Relaxed structures from a DFT study of Ga on Sb's site in GaSb (F-43m)

They can include metastable forms and reference structures, such as a clean host or a free molecule. Learned potentials proposed many of the starting structures, and made any amorphous part.

A periodic cell (Ga129Sb127, charge -2), relaxed in DD-r2SCAN (6.5% exact exchange):
256
Lattice="-12.2437 12.2437 12.2437 12.2437 -12.2437 12.2437 12.2437 12.2437 -12.2437" pbc="T T T"
Ga 9.182 9.178 -9.177
Ga 12.244 12.24 -9.183
Sb 13.774 10.707 -7.654
Sb 7.651 10.713 -7.65
Ga 9.181 6.123 -6.12
Ga 6.114 9.19 -6.113
Ga 12.238 9.178 -6.122
Ga 9.182 12.248 -6.121
Ga 6.121 15.31 -6.117
Sb 4.591 4.594 -4.59
Sb 7.65 7.654 -4.589
Sb 13.774 7.653 -4.591
Sb 4.588 10.716 -4.58
Sb 10.711 10.713 -4.59
Sb 7.652 13.774 -4.591
Sb 4.587 16.831 -4.583
Ga 3.058 3.065 -3.059
Ga 9.182 3.066 -3.065
Ga 6.114 6.13 -3.054
Ga 12.238 6.122 -3.065
Ga 18.358 6.115 -3.069
Ga 9.174 9.19 -3.054
Ga 15.299 9.182 -3.061
Ga 12.239 12.246 -3.059
Ga 6.108 12.266 -3.047
Ga 3.064 15.309 -3.025
Sb 4.588 1.531 -1.528
Sb 1.53 4.598 -1.528
Sb 7.651 4.594 -1.53
Sb 13.774 4.589 -1.536
Sb 4.588 7.664 -1.527
Sb 10.711 7.653 -1.53
Sb 1.56 10.74 -1.504
Sb 7.641 10.716 -1.527
Sb 4.565 13.744 -1.504
Sb 10.706 13.774 -1.528
Sb 7.644 16.831 -1.526
Sb 4.587 19.888 -1.526
Sb 1.53 22.95 -1.528
Ga 3.06 -0.003 0.001
Ga 9.184 0.002 -0.004
Ga 15.303 0.001 -0.003
Ga 21.428 -0.004 0.003
Ga 0 3.064 0.001
Ga 6.12 3.065 0.003
Ga 12.244 3.06 -0.003
Ga 18.363 3.059 -0.004
Ga 3.055 6.138 0.006
Ga 9.182 6.122 0.005
Ga 15.302 6.12 -0.004
Ga 6.108 9.196 0.022
Ga 12.239 9.185 0.003
Ga 9.166 12.249 0.006
Ga 6.086 15.309 -0.004
Ga 3.064 18.331 -0.004
Ga 0.005 21.41 0.006
Ga 2.929 12.375 0.131
Ga 0.13 15.174 0.131
Sb 10.715 -1.528 1.53
Sb 16.832 -1.528 1.532
Sb 1.53 1.53 1.531
Sb 7.652 1.53 1.531
Sb 13.774 1.53 1.531
Sb 19.896 1.53 1.531
Sb -1.529 4.598 1.531
Sb 4.589 4.598 1.531
Sb 10.715 4.589 1.532
Sb 16.832 4.589 1.53
Sb 1.53 7.675 1.531
Sb 7.652 7.652 1.531
Sb 13.774 7.652 1.531
Sb 4.565 10.74 1.501
Sb 10.706 10.715 1.531
Ga 1.53 13.774 1.531
Sb 7.629 13.774 1.531
Sb 1.53 19.873 1.531
Sb -1.529 22.95 1.531
Sb -1.505 10.739 1.561
Sb 4.565 16.809 1.561
Ga 0.13 12.374 2.931
Ga 2.93 15.174 2.93
Ga 6.108 18.352 3.039
Ga 15.302 -3.059 3.066
Ga 6.12 -0.004 3.059
Ga 12.244 0.001 3.065
Ga 18.363 0.002 3.066
Ga -3.06 3.065 3.059
Ga 3.06 3.064 3.061
Ga 9.184 3.059 3.066
Ga 15.303 3.06 3.065
Ga 0.005 6.138 3.056
Ga 6.121 6.126 3.067
Ga 12.245 6.12 3.066
Ga 3.064 9.218 3.065
Ga 9.178 9.183 3.067
Ga 6.086 12.24 3.065
Ga 12.24 12.244 3.061
Ga -3.026 15.309 3.065
Ga 9.166 15.299 3.056
Ga -0.004 18.331 3.065
Ga 3.055 21.41 3.056
Sb 10.711 -4.592 4.592
Sb 16.835 -4.591 4.594
Sb 7.651 -1.533 4.592
Sb 13.774 -1.528 4.598
Sb -1.529 1.531 4.589
Sb 4.588 1.529 4.589
Sb 10.715 1.53 4.598
Sb 16.833 1.53 4.598
Sb -4.591 4.594 4.592
Sb 1.53 4.598 4.59
Sb 7.652 4.591 4.594
Sb 13.774 4.589 4.598
Sb -1.528 7.664 4.589
Sb 4.587 7.66 4.588
Sb 10.713 7.652 4.594
Sb -4.581 10.716 4.589
Sb 1.5 10.739 4.566
Sb 7.644 10.717 4.588
Sb -1.505 13.744 4.566
Sb 4.565 13.804 4.566
Sb 10.706 13.774 4.59
Sb -4.584 16.831 4.588
Sb 1.56 16.809 4.566
Sb 7.641 16.832 4.589
Sb -1.527 19.888 4.588
Sb 4.588 19.885 4.589
Ga 15.299 -6.121 6.123
Ga 6.115 -3.069 6.115
Ga 12.238 -3.061 6.127
Ga 3.058 -0.004 6.12
Ga 9.182 -0.006 6.127
Ga 15.298 0.006 6.139
Ga 0.002 3.065 6.12
Ga 6.122 3.056 6.123
Ga 12.249 3.055 6.139
Ga -3.055 6.13 6.115
Ga 3.066 6.126 6.122
Ga 9.189 6.115 6.131
Ga 15.31 6.122 6.127
Ga -6.114 9.19 6.115
Ga 0.021 9.196 6.109
Ga 6.122 9.182 6.123
Ga 12.248 9.182 6.123
Ga 3.064 12.24 6.087
Ga 9.178 12.238 6.122
Ga -3.048 12.266 6.109
Ga -6.118 15.31 6.122
Ga -0.004 15.309 6.087
Ga 6.108 15.283 6.109
Ga 3.038 18.352 6.109
Sb -1.528 10.716 7.642
Sb 4.587 10.717 7.645
Sb 1.53 13.774 7.63
Sb -1.527 16.831 7.645
Sb 4.588 16.832 7.642
Sb 10.711 -7.652 7.652
Sb 7.65 -4.593 7.651
Sb 13.774 -4.592 7.653
Sb 4.591 -1.533 7.652
Sb 10.717 -1.526 7.66
Sb 1.53 1.53 7.653
Sb 7.652 1.53 7.652
Sb 13.774 1.53 7.676
Sb -1.531 4.594 7.652
Sb 4.593 4.591 7.653
Sb 10.715 4.589 7.664
Sb -4.59 7.654 7.651
Sb 1.53 7.652 7.653
Sb 7.654 7.65 7.655
Sb 13.774 7.653 7.652
Sb -7.651 10.713 7.652
Sb 10.713 10.711 7.653
Sb -4.592 13.774 7.653
Sb 7.652 13.774 7.653
Ga 12.238 -6.117 9.183
Ga 9.181 -3.062 9.182
Ga 15.282 -3.047 9.197
Ga 6.126 -0.006 9.183
Ga 12.239 -0.004 9.218
Ga 9.196 3.039 9.197
Ga -3.066 3.066 9.183
Ga 3.065 3.059 9.185
Ga -6.121 6.123 9.182
Ga 0.004 6.122 9.183
Ga 6.13 6.115 9.19
Ga 12.265 6.108 9.197
Ga -9.178 9.178 9.183
Ga -3.055 9.19 9.175
Ga 3.066 9.183 9.179
Ga 9.189 9.175 9.19
Ga -6.122 12.248 9.183
Ga 0.005 12.249 9.167
Ga 6.121 12.238 9.179
Ga 12.245 12.239 9.185
Ga 3.055 15.299 9.167
Ga 9.182 15.3 9.183
Sb 10.715 -10.714 10.716
Sb 7.651 -7.652 10.712
Sb 4.591 -4.592 10.711
Sb 10.717 -4.584 10.718
Sb 1.529 -1.528 10.716
Sb 7.66 -1.526 10.718
Sb 4.597 1.53 10.716
Sb 10.739 1.56 10.74
Sb 1.531 4.589 10.716
Sb 7.663 4.589 10.716
Sb 13.744 4.565 10.74
Sb 10.715 7.641 10.716
Sb -1.531 7.653 10.711
Sb 4.593 7.652 10.714
Sb -4.591 10.713 10.711
Sb 1.53 10.715 10.707
Sb 7.652 10.711 10.714
Sb -1.529 13.774 10.707
Sb 4.589 13.774 10.707
Ga 9.182 -6.117 12.239
Ga 6.126 -3.061 12.239
Ga 12.239 -3.026 12.24
Ga 3.064 0.001 12.245
Ga 9.217 -0.004 12.24
Ga -0.004 3.06 12.245
Ga 6.138 3.055 12.25
Ga -3.066 6.122 12.239
Ga 3.065 6.12 12.246
Ga -6.122 9.178 12.239
Ga 0.002 9.185 12.24
Ga 6.122 9.182 12.249
Ga 9.196 6.108 12.266
Sb 10.739 4.565 13.745
Sb 7.652 -4.592 13.775
Sb 4.597 -1.528 13.775
Sb 1.53 1.53 13.775
Sb 7.675 1.53 13.775
Sb -1.537 4.589 13.775
Sb 4.597 4.589 13.775
Sb -4.592 7.653 13.775
Sb 1.53 7.652 13.775
Sb 7.652 7.653 13.775
Sb -7.655 10.707 13.775
Ga 6.122 -6.121 15.3
Ga 3.065 -3.059 15.303
Ga 9.196 -3.047 15.283
Ga 6.138 0.006 15.299
Ga 3.064 3.06 15.304
Ga -0.005 6.12 15.303
Ga 6.126 6.122 15.311
Ga -3.062 9.182 15.3
Sb 4.593 -4.591 16.835
Sb 1.531 -1.528 16.833
Sb 4.597 1.531 16.833
Sb 1.529 4.589 16.833
Ga 3.065 0.002 18.364
Ga -0.005 3.059 18.364
Ga -3.07 6.115 18.359
Sb 1.53 1.53 19.896

A periodic cell (Ga129Sb127), relaxed in r2SCAN:
256
Lattice="-12.2643 12.2643 12.2643 12.2643 -12.2643 12.2643 12.2643 12.2643 -12.2643" pbc="T T T"
Sb 10.73 10.728 -10.731
Sb 16.862 7.664 -7.666
Sb 7.665 10.728 -7.665
Sb 13.797 10.729 -7.666
Ga 9.187 6.135 -6.132
Ga 6.131 9.199 -6.128
Ga 12.261 9.197 -6.134
Ga 9.196 12.263 -6.131
Ga 6.132 15.332 -6.132
Sb 16.863 4.599 -4.599
Sb 7.665 7.67 -4.593
Sb 13.795 7.663 -4.601
Sb 4.598 10.733 -4.598
Sb 10.73 10.729 -4.599
Sb 7.664 13.796 -4.599
Sb 4.599 16.864 -4.6
Ga 15.326 3.069 -3.07
Ga 6.129 6.132 -3.069
Ga 12.261 6.13 -3.068
Ga 3.063 9.201 -3.064
Ga 9.195 9.2 -3.062
Ga 15.329 9.195 -3.067
Ga 6.129 12.265 -3.064
Ga 12.262 12.26 -3.064
Ga 9.194 15.329 -3.064
Sb 10.73 1.534 -1.534
Sb 16.862 1.534 -1.533
Sb 1.532 4.599 -1.533
Sb 7.665 4.598 -1.536
Sb 13.796 4.599 -1.533
Sb 4.598 7.666 -1.533
Sb 10.729 7.664 -1.534
Sb 7.663 10.734 -1.53
Sb 13.797 10.727 -1.532
Sb 4.595 13.797 -1.532
Sb 1.53 16.861 -1.531
Ga 3.068 0.001 -0.002
Ga 15.331 0.003 0.001
Ga 21.463 0.001 0.003
Ga -0.001 3.068 0.001
Ga 6.133 3.065 -0.005
Ga 12.264 3.066 -0.002
Ga 18.397 3.072 0.001
Ga 3.062 6.136 -0.003
Ga 9.197 6.13 -0.002
Ga 15.33 6.135 -0.002
Ga 6.13 9.198 0.001
Ga 12.263 9.194 0
Ga 3.055 12.268 0.002
Ga 9.196 12.263 0.003
Ga 6.126 15.329 0.001
Ga 3.062 18.396 -0.002
Ga 0.003 21.463 0
Sb 4.601 -1.531 1.532
Sb 10.735 -1.537 1.537
Sb 16.865 -1.534 1.534
Sb 1.533 1.532 1.532
Sb 7.666 1.531 1.533
Sb 13.797 1.534 1.534
Sb 19.931 1.533 1.535
Sb -1.535 4.601 1.533
Sb 4.598 4.6 1.532
Sb 10.728 4.596 1.532
Sb 16.864 4.602 1.534
Sb 1.526 7.672 1.531
Sb 7.666 7.665 1.532
Sb 13.792 7.659 1.533
Sb 4.597 10.732 1.533
Sb 10.734 10.732 1.534
Sb 1.52 13.801 1.53
Sb 7.664 13.796 1.535
Sb 4.595 16.862 1.534
Sb 1.538 19.934 1.533
Sb -1.539 16.851 1.563
Ga 3.07 -3.064 3.064
Ga 9.196 -3.067 3.068
Ga 15.332 -3.065 3.071
Ga 0 -0.002 3.065
Ga 6.134 -0.001 3.065
Ga 12.265 0.001 3.068
Ga 18.398 0.002 3.068
Ga -3.064 3.07 3.069
Ga 3.067 3.065 3.063
Ga 9.199 3.064 3.065
Ga 15.332 3.069 3.066
Ga -0.007 6.142 3.063
Ga 6.133 6.131 3.063
Ga 12.262 6.128 3.064
Ga 3.056 9.204 3.063
Ga 9.199 9.197 3.065
Ga 15.327 9.198 3.055
Ga -0.042 12.278 3.053
Ga 6.128 12.261 3.069
Ga 3.055 15.328 3.062
Ga 9.196 15.328 3.067
Ga -0.001 18.399 3.056
Ga 6.129 18.394 3.066
Ga -3.067 21.457 3.066
Sb 10.73 -4.599 4.601
Sb 16.863 -4.599 4.603
Sb 7.665 -1.533 4.602
Sb 13.797 -1.532 4.601
Sb -1.53 1.53 4.603
Sb 4.6 1.532 4.6
Sb 10.73 1.533 4.602
Sb 16.866 1.534 4.597
Sb -4.6 4.601 4.598
Sb 1.533 4.598 4.6
Sb 7.666 4.597 4.6
Sb 13.798 4.6 4.598
Sb -1.543 7.678 4.59
Sb 4.599 7.664 4.6
Sb 10.733 7.665 4.599
Sb 1.52 10.74 4.59
Sb 7.668 10.727 4.603
Sb -1.572 13.832 4.561
Sb 4.597 13.798 4.598
Sb -4.57 16.851 4.594
Sb 1.529 16.864 4.598
Sb 7.663 16.861 4.597
Sb -1.533 19.925 4.601
Ga 15.329 -6.131 6.135
Ga 6.131 -3.07 6.132
Ga 12.262 -3.064 6.134
Ga 3.068 -0.005 6.131
Ga 9.198 0 6.137
Ga 15.334 0.002 6.13
Ga 0.004 3.067 6.137
Ga 6.142 3.056 6.134
Ga 12.268 3.067 6.132
Ga -3.07 6.142 6.126
Ga 3.066 6.132 6.132
Ga 9.202 6.13 6.131
Ga 15.332 6.135 6.13
Ga -0.01 9.208 6.123
Ga 6.13 9.194 6.137
Ga 12.265 9.201 6.13
Ga -3.08 12.278 6.091
Ga 3.056 12.268 6.126
Ga 9.199 12.266 6.133
Ga -0.022 15.328 6.111
Ga 6.13 15.33 6.133
Ga 3.063 18.395 6.13
Sb 10.729 -7.664 7.667
Sb 7.665 -4.605 7.661
Sb 13.795 -4.598 7.668
Sb 4.599 -1.537 7.665
Sb 10.732 -1.534 7.67
Sb 1.543 1.526 7.676
Sb 7.67 1.528 7.681
Sb 13.803 1.533 7.66
Sb -1.533 4.598 7.666
Sb 4.61 4.588 7.675
Sb 10.735 4.599 7.665
Sb -4.602 7.672 7.659
Sb 1.534 7.664 7.667
Sb 7.672 7.655 7.676
Sb 13.799 7.667 7.664
Sb -1.543 10.74 7.653
Sb 4.599 10.73 7.666
Sb 10.733 10.732 7.666
Sb -4.603 13.801 7.653
Sb 1.526 13.8 7.659
Sb 7.666 13.798 7.666
Sb -7.664 16.861 7.663
Sb -1.535 16.864 7.662
Ga 9.197 -9.196 9.201
Ga 15.33 -9.196 9.195
Ga 6.129 -6.129 9.199
Ga 12.261 -6.13 9.2
Ga 9.187 -3.066 9.196
Ga 6.136 -0.019 9.21
Ga 12.264 0.011 9.196
Ga 3.081 3.059 9.214
Ga 9.216 3.062 9.21
Ga 15.327 3.069 9.199
Ga -6.136 6.136 9.195
Ga -0.001 6.132 9.199
Ga 6.139 6.117 9.214
Ga 12.267 6.133 9.197
Ga -9.197 9.201 9.196
Ga -3.07 9.204 9.189
Ga 3.066 9.199 9.199
Ga 9.202 9.2 9.201
Ga -6.131 12.268 9.188
Ga -0.007 12.268 9.189
Ga 6.133 12.268 9.2
Ga -3.071 15.328 9.188
Sb 10.728 -10.73 10.734
Sb 7.665 -7.662 10.733
Sb 4.601 -4.597 10.734
Sb 10.729 -4.596 10.731
Sb 7.694 -1.528 10.744
Sb 13.793 -1.532 10.731
Sb -1.532 1.532 10.733
Sb 10.726 1.504 10.744
Sb -4.601 4.6 10.731
Sb 1.543 4.588 10.743
Sb -7.666 7.666 10.731
Sb -1.533 7.664 10.732
Sb 4.61 7.655 10.743
Sb 10.735 7.665 10.732
Sb -10.731 10.733 10.731
Sb -4.6 10.732 10.73
Sb 1.533 10.73 10.732
Sb 7.666 10.73 10.733
Sb -7.665 13.797 10.728
Sb 4.638 1.522 10.771
Sb 7.675 4.56 10.771
Ga 9.194 -6.122 12.267
Ga 6.124 -3.04 12.257
Ga 12.242 -3.044 12.267
Ga 3.077 -0.019 12.269
Ga 9.055 0.143 12.327
Ga 0.001 3.056 12.275
Ga 12.238 3.074 12.257
Ga -3.07 6.131 12.266
Ga 3.081 6.116 12.272
Ga 9.216 6.12 12.269
Ga -6.132 9.198 12.263
Ga 0.004 9.194 12.263
Ga 6.142 9.196 12.275
Ga -3.064 12.261 12.261
Ga 6.223 2.974 12.356
Sb 7.661 -4.587 13.794
Sb 4.611 -1.528 13.827
Sb 10.692 -1.494 13.763
Sb 1.548 1.528 13.803
Ga 7.706 1.491 13.84
Sb -1.532 4.597 13.799
Sb 4.638 4.56 13.808
Sb 7.67 7.65 13.803
Sb -4.601 7.665 13.799
Sb 1.543 7.654 13.805
Ga 6.195 0.143 15.188
Ga 9.055 3.003 15.188
Ga 6.134 -6.122 15.327
Ga 9.184 -3.024 15.317
Ga 0.005 0 15.331
Ga 3.077 3.062 15.349
Ga -0.002 6.13 15.335
Ga 6.136 6.12 15.349
Sb 7.63 -1.494 16.825
Sb 4.598 -4.596 16.862
Sb 1.537 -1.534 16.865
Sb -1.531 1.533 16.863
Sb 4.611 1.504 16.859
Sb 1.532 4.599 16.868
Ga 6.134 -3.045 18.375
Ga 3.063 0.011 18.397
Ga -0.001 3.067 18.401
Ga 6.124 3.073 18.371
Ga -3.069 6.128 18.395
Sb 4.598 -1.532 19.926
Sb 1.528 1.533 19.936
Ga -0.003 0.002 21.467

A periodic cell (Ga129Sb127, charge -1, net moment 1 μB), relaxed in r2SCAN:
256
Lattice="-12.2643 12.2643 12.2643 12.2643 -12.2643 12.2643 12.2643 12.2643 -12.2643" pbc="T T T"
Ga 9.199 9.197 -9.193
Sb 7.664 10.732 -7.663
Sb 13.797 10.727 -7.667
Ga 9.196 6.133 -6.13
Ga 6.127 9.203 -6.127
Ga 12.261 9.196 -6.13
Ga 9.2 12.268 -6.133
Ga 6.134 15.333 -6.13
Sb 4.597 4.601 -4.598
Sb 7.663 7.667 -4.597
Sb 13.797 7.668 -4.596
Sb 4.598 10.732 -4.591
Sb 10.729 10.732 -4.598
Sb 7.668 13.797 -4.602
Sb 4.599 16.862 -4.596
Ga 3.064 3.07 -3.064
Ga 9.198 3.07 -3.07
Ga 6.127 6.137 -3.062
Ga 12.26 6.132 -3.07
Ga 18.391 6.128 -3.071
Ga 9.193 9.203 -3.062
Ga 15.326 9.199 -3.064
Ga 6.126 12.28 -3.061
Ga 12.26 12.266 -3.064
Ga 3.079 15.329 -3.044
Sb 4.596 1.534 -1.53
Sb 1.532 4.604 -1.531
Sb 7.664 4.6 -1.533
Sb 13.797 4.598 -1.538
Sb 4.597 7.672 -1.532
Sb 10.729 7.666 -1.533
Sb 1.561 10.746 -1.515
Sb 7.657 10.733 -1.532
Sb 4.584 13.768 -1.515
Sb 10.726 13.797 -1.531
Sb 1.527 16.83 -1.499
Sb 7.659 16.86 -1.53
Sb 4.599 19.927 -1.531
Sb 1.533 22.992 -1.531
Ga 3.065 -0.001 0.002
Ga 9.2 0.002 -0.003
Ga 21.463 -0.001 0.001
Ga 0 3.071 0.001
Ga 6.131 3.069 0.002
Ga 12.265 3.065 -0.004
Ga 18.395 3.065 -0.003
Ga 3.061 6.146 0.005
Ga 9.195 6.135 0.001
Ga 15.328 6.13 -0.003
Ga 6.113 9.217 0.012
Ga 12.261 9.199 0.002
Ga 9.184 12.269 0.004
Ga 6.102 15.336 -0.005
Ga 3.079 18.375 0.001
Ga 0.007 21.454 0.008
Ga 2.928 12.403 0.09
Ga 0.109 15.221 0.11
Sb 10.733 -1.53 1.532
Sb 16.864 -1.534 1.535
Sb 1.533 1.533 1.534
Sb 7.665 1.533 1.533
Sb 13.798 1.532 1.533
Sb 19.929 1.533 1.534
Sb -1.532 4.604 1.534
Sb 4.597 4.603 1.533
Sb 10.731 4.599 1.533
Sb 16.86 4.597 1.532
Sb 1.531 7.683 1.532
Sb 7.66 7.67 1.532
Sb 13.797 7.665 1.533
Sb 10.726 10.733 1.533
Sb 4.563 10.767 1.5
Sb 7.647 13.799 1.532
Sb -1.5 16.83 1.527
Sb 1.535 19.91 1.535
Sb -1.532 22.992 1.533
Sb -1.516 10.746 1.562
Ga 1.555 13.775 1.555
Sb 4.584 16.846 1.562
Ga 0.089 12.403 2.928
Ga 2.927 15.24 2.928
Ga 9.2 -3.065 3.063
Ga 15.328 -3.065 3.069
Ga 0.001 -0.001 3.066
Ga 6.131 -0.003 3.064
Ga 12.265 0 3.067
Ga 18.395 0.002 3.069
Ga -3.065 3.069 3.065
Ga 3.067 3.07 3.068
Ga 9.199 3.065 3.067
Ga 15.33 3.065 3.067
Ga 0.003 6.145 3.062
Ga 6.128 6.14 3.068
Ga 12.265 6.131 3.067
Ga 18.395 6.13 3.063
Ga 3.06 9.238 3.061
Ga 9.19 9.202 3.068
Ga 6.092 12.27 3.061
Ga 12.26 12.263 3.068
Ga -3.045 15.33 3.08
Ga 9.184 15.326 3.062
Ga 0 18.375 3.079
Ga 6.126 18.392 3.051
Ga 3.063 21.452 3.063
Sb 10.729 -4.6 4.598
Sb 16.862 -4.599 4.601
Sb 7.664 -1.535 4.598
Sb 13.797 -1.532 4.604
Sb -1.531 1.534 4.597
Sb 4.6 1.531 4.6
Sb 10.732 1.533 4.603
Sb 16.861 1.533 4.604
Sb -4.599 4.601 4.599
Sb 1.532 4.603 4.598
Sb 7.665 4.599 4.601
Sb 13.797 4.598 4.603
Sb -1.533 7.673 4.598
Sb 4.591 7.677 4.592
Sb 10.731 7.665 4.601
Sb -4.592 10.732 4.599
Sb 7.653 10.739 4.592
Sb 1.499 10.767 4.564
Sb -1.516 13.769 4.585
Sb 4.563 13.831 4.564
Sb 10.726 13.797 4.598
Sb 1.561 16.846 4.585
Sb -4.597 16.862 4.599
Sb 7.657 16.862 4.597
Sb -1.532 19.927 4.599
Sb 4.598 19.922 4.598
Ga 6.127 -3.071 6.128
Ga 12.261 -3.068 6.134
Ga 3.064 -0.003 6.131
Ga 9.199 -0.005 6.133
Ga 15.327 0.003 6.143
Ga 0.001 3.069 6.131
Ga 6.135 3.065 6.135
Ga 12.272 3.058 6.141
Ga -3.062 6.137 6.128
Ga 3.067 6.14 6.129
Ga 9.201 6.129 6.137
Ga 15.335 6.131 6.134
Ga -6.128 9.203 6.128
Ga 0.012 9.217 6.114
Ga 6.127 9.203 6.128
Ga 12.265 9.195 6.136
Ga -3.062 12.28 6.127
Ga 3.06 12.27 6.093
Ga 9.19 12.263 6.129
Ga -6.131 15.334 6.135
Ga -0.006 15.336 6.103
Ga 6.113 15.318 6.114
Ga 3.05 18.392 6.127
Sb 1.531 13.799 7.648
Sb 10.729 -7.665 7.665
Sb 7.663 -4.601 7.664
Sb 13.797 -4.602 7.663
Sb 4.598 -1.535 7.665
Sb 10.732 -1.533 7.668
Sb 1.532 1.533 7.665
Sb 7.671 1.529 7.671
Sb 13.799 1.531 7.684
Sb -1.534 4.6 7.665
Sb 4.6 4.599 7.666
Sb 10.738 4.592 7.676
Sb -4.598 7.667 7.664
Sb 1.531 7.67 7.661
Sb 7.666 7.664 7.667
Sb 13.8 7.659 7.672
Sb -7.664 10.732 7.665
Sb -1.533 10.733 7.658
Sb 4.591 10.739 7.654
Sb 10.73 10.73 7.666
Sb -4.603 13.798 7.669
Sb 7.66 13.799 7.661
Sb -1.531 16.861 7.66
Sb 4.597 16.863 7.658
Ga 12.26 -6.128 9.199
Ga 9.196 -3.068 9.197
Ga 15.314 -3.061 9.203
Ga 6.133 -0.005 9.199
Ga 12.265 -0.013 9.22
Ga -3.07 3.07 9.199
Ga 3.066 3.065 9.2
Ga 9.214 3.052 9.214
Ga -6.13 6.133 9.197
Ga 0 6.135 9.196
Ga 6.136 6.128 9.202
Ga 12.278 6.116 9.215
Ga -9.194 9.197 9.199
Ga -3.062 9.203 9.193
Ga 3.067 9.202 9.191
Ga 9.201 9.194 9.202
Ga -6.134 12.268 9.201
Ga 0.004 12.269 9.185
Ga 6.128 12.263 9.191
Ga 3.061 15.326 9.185
Ga 9.195 15.33 9.196
Sb 10.731 -10.731 10.732
Sb 7.664 -7.665 10.73
Sb 4.598 -4.6 10.73
Sb 10.734 -4.594 10.735
Sb 1.531 -1.53 10.734
Sb 7.667 -1.533 10.733
Sb 4.602 1.533 10.733
Sb 1.532 4.598 10.732
Sb 7.675 4.592 10.739
Sb -1.534 7.666 10.73
Sb 4.6 7.665 10.731
Sb 10.738 7.654 10.739
Sb -4.599 10.732 10.73
Sb 1.532 10.733 10.727
Sb 7.665 10.73 10.731
Sb -1.532 13.797 10.727
Sb 4.597 13.798 10.727
Sb 10.764 1.539 10.765
Ga 9.198 -6.128 12.261
Ga 6.133 -3.068 12.262
Ga 12.258 -3.036 12.259
Ga 3.066 0 12.266
Ga 9.219 -0.013 12.265
Ga -0.005 3.065 12.265
Ga 6.14 3.058 12.272
Ga -3.07 6.132 12.26
Ga 3.066 6.131 12.266
Ga 9.214 6.116 12.279
Ga -6.131 9.196 12.261
Ga 0.001 9.199 12.261
Ga 6.135 9.195 12.266
Ga 3.067 12.263 12.261
Sb 7.662 -4.602 13.798
Sb 4.603 -1.531 13.798
Sb 1.532 1.532 13.798
Sb 7.683 1.531 13.8
Sb -1.539 4.597 13.798
Sb 4.602 4.598 13.798
Sb -4.596 7.668 13.797
Sb 1.532 7.665 13.798
Sb 7.671 7.659 13.801
Sb -7.667 10.727 13.797
Ga 3.068 -3.065 15.329
Ga 9.202 -3.06 15.315
Ga 6.142 0.003 15.328
Ga 3.066 3.065 15.331
Ga -0.004 6.13 15.329
Ga 6.133 6.131 15.335
Sb 4.601 -4.598 16.863
Sb 1.534 -1.534 16.865
Sb 4.603 1.533 16.862
Sb 1.531 4.596 16.861
Ga 3.068 0.002 18.396
Ga -0.004 3.065 18.396
Ga -3.072 6.128 18.392
Ga 3.062 6.13 18.396
Sb 1.533 1.534 19.93
Ga 0.001 0 21.464
